Calculated properties

formula; space group; method; remark; result
CdSb2Br2; P-3m1; r²SCAN with independent particles and rev-vdW-DF2's gap; -; "high-frequency dielectric constant ε∞ in the independent-particle approximation 9.40; polarization anisotropy of the absorption onset 0.61 eV"
orthorhombic PbSn(CN2)2; Pmc2_1; r²SCAN+rVV10; -; "volumetric mass density 5.55 g cm⁻³; signed distance to the hull of all other phases (positive above) 85 meV/atom; energy of cohesion 5.08 eV per atom"
KAg4GaSe4; P-42m; r2SCAN meta-GGA; -; "volumetric mass density 4.77 g cm⁻³; signed distance to the hull of all other phases (positive above) 74 meV/atom; energy of cohesion 2.99 eV per atom"
orthorhombic ScMoB4; Immm; r2SCAN meta-GGA; -; total magnetic moment per atom 0.0 μB/atom
monoclinic NbS2I2; C2/m; r²SCAN+D3; -; volumetric mass density 4.71 g cm⁻³
orthorhombic lithium calcium germanate (Li2CaGeO4); Pmn2_1; r²SCAN, for one domain at 0 K; -; magnitude of d33 along [001] 13.7 pC/N
monoclinic CsBi2ClF6; C2/m; r²SCAN+rVV10; without LO-TO splitting; ω_max(Γ) 491 1/cm
rhombohedral RbPt2S3; R-3m; r2SCAN meta-GGA; -; low-frequency dielectric constant 10